Simulation summary

[HSE06 hybrid DFT] K2Li2SeTe [P4mm], -2.4% uniaxial strain along [110]: lowest optical phonon at the zone centre (negative if imaginary) = 79.10 cm⁻¹
[DFT (PBEsol)] palladium platinum sulfide (PdPt3S4) [C2/m]: density of states within about 0.2 eV of the Fermi level = 0.473 states/eV per atom
[PET-MAD-S 1.6 (machine-learned potential)] Sn5Si3C2 [R3m] (remark: without LO-TO splitting): highest zone-center phonon frequency = 708 cm⁻¹
[PET-OMat-S (machine-learned potential)] yttrium indium gallium nitride (YIn2GaN4) [P-42m]: lowest optical phonon at the zone centre (negative if imaginary) = 116.7 cm⁻¹
[r2SCAN meta-GGA] RbNbSe3 [Cmc21], +1% biaxial strain in the (001) plane: lattice constant a = 7.554 Å, lattice constant b = 12.94 Å, lattice constant c = 6.180 Å, density = 4.564 g/cm³, mean distance to the nearest neighbour = 2.693 Å, shortest distance from Se to its first shell of neighbours = 2.412 Å
[DFT-LDA] cadmium mercury sulfide (Cd5HgS6) [P1] (remark: doubtful: it includes the strain energy of another functional's geometry): energy of mixing from HgS and CdS in the P3221 structure = 4.106 meV/atom
[DFT (PBEsol)] Zn2SSe [C2]: volume = 20.7 Å³ per atom
[DFT (PBEsol)] lanthanum ditelluride [C2/m] (remark: doubtful): mean electronic relative permittivity = 14.58, long-wavelength refractive index (mean over directions) = 3.819
[optPBE-vdW] magnesium cobalt germanide (MgCoGe) [P4/nmm]: density of states within about 0.2 eV of the Fermi level = 0.645 states/eV per atom
[r2SCAN meta-GGA] In2Ga2AsSb3 [Pmm2]: lowest optical phonon at the zone centre (negative if imaginary) = 41.47 cm⁻¹, mean lattice thermal conductivity at 300 K = 11.79 W/(m K), mean lattice thermal conductivity at 300 K with a single isotope of each element = 11.89 W/(m K)
[r2SCAN meta-GGA] thallium(I) arsenate [P6_3]: volume = 21.5 Å³ per atom
[r2SCAN meta-GGA] TaV2SiC4 [P3m1], at 4.5 GPa: volume = 11.5 Å³ per atom
[r2SCAN meta-GGA] Zr2N2O [I4/mmm], +0.8% biaxial strain in the (001) plane: energy relative to the unstrained cell = 1.339 meV/atom, mean in-plane stress, positive in tension = 1.651 GPa
[HSE12s] intermetallic V2MoIr [P4/mmm]: calculated band gap = 0.00 eV
[DFT (PBEsol)] ScGeIO6 [P312] (remark: doubtful): mean electronic relative permittivity = 5.919, long-wavelength refractive index (mean over directions) = 2.433
[HSEsol] calcium molybdenum oxide (Ca2MoO5) [C2] (remark: without LO-TO splitting): highest zone-center phonon frequency = 856 cm⁻¹
[optB88-vdW] Zn7SeS5Te [Cm] (remark: doubtful: it includes the strain energy of another functional's geometry): energy of mixing from Zn7Se6Te and Zn7S6Te in the Imm2 structure = 2.162 meV/atom
[M06-SX] ZrTaPt [P4/nmm]: calculated band gap = 0.00 eV
[r2SCAN meta-GGA] HgIn4As4O [R3m]: lowest optical phonon at the zone centre (negative if imaginary) = -51.52 cm⁻¹
[r2SCAN meta-GGA] Cd3Zn2Se2Te3 [Imm2]: lowest optical phonon at the zone centre (negative if imaginary) = 28.12 cm⁻¹
[DFT (PBEsol)] intermetallic ScCu4Ga [F-43m]: volume = 13.4 Å³ per atom
[TM] Sn2Ge3SeTe4 [R3m], -2.4% biaxial strain in the (11-20) plane (remark: doubtful: the gap is so narrow that the bands may be crossed or inverted): calculated band gap = 0.09 eV
[r2SCAN meta-GGA] lanthanum yttrium molybdenum nitride (LaYMo2N6) [Pm], -2.4% uniaxial strain along [001]: volume = 16.0 Å³ per atom
[DFT (PBEsol)] Li4HF3 [Pm-3m], +1.5% shear strain between [110] and [001]: calculated smallest direct gap = 6.833 eV